[PBEsol] C₄H₂₄Cl₂N₈NiO₈Te₄ (P1̄, triclinic): largest local magnetic moment (spin contribution) = 0.754 Bohr magnetons
[HSE06] CoLiNaS₂ (Cm, monoclinic): net magnetic moment μ = 0.00 Bohr magnetons per atom